Calculated properties

1. GaZn3Y4 (R-3m, no. 166), [1-100] axis strained uniaxially by +3.6%: PBEsol volume 22.2 Å³ per atom
2. SnTeS4 (P-1, no. 2), biaxial ε∥ = -1%, (100) plane: HSE06+D3(BJ) computed band gap 1.43 eV